First-principles data

DFT-PBEsol predicts that Sc4Mn4PbSi3 [I4mm, No. 107] has an E_mix (ref. ScMnPb and ScMnSi, both P4/nmm) of 47.83 meV atom⁻¹, a Hill-averaged Poisson ratio of 0.285, a longitudinal acoustic velocity (polycrystalline average) of 5.751 km s⁻¹, a speed of sound (shear waves, polycrystal) of 3.154 km s⁻¹ and a Debye temperature derived from elastic moduli of 410.8 K.